Calculated properties

crystal & space group & case & method & result \\
\hline
YGaN2 & P4/mmm & - & rSCAN & volume 12.6 Å³ per atom \\
WMoS3Se & P3m1 & -1.2% biaxial strain in the (0001) plane & GW (G₀W₀@PBE) & calculated smallest valence-to-conduction band gap at the same k-point 2.104 eV \\